Calculated properties

Formula; System; Theory; Result
B2H6 adsorbed on a free monolayer of h-BN; coverage 0.74 per nm², intact; r2SCAN+rVV10; "distortion energy of the surface on adsorption 0.00 eV; adsorbate deformation energy 0.00 eV; interaction energy of the strained adsorbate and surface in the distortion/interaction analysis -0.23 eV; nonlocal dispersion component of E_ads -0.14 eV"
MeOH adsorbed on α-quartz SiO2(0001) with 9.7 F per nm²; coverage 0.70 per nm², intact; r2SCAN+rVV10; "distortion energy of the surface on adsorption 0.73 eV; adsorbate deformation energy 0.02 eV; interaction energy of the strained adsorbate and surface in the distortion/interaction analysis -1.23 eV; nonlocal dispersion component of E_ads -0.17 eV; ΔZPE of adsorption 0.10 eV; harmonic wavenumber of the highest-frequency adsorbate mode 3728 cm⁻¹"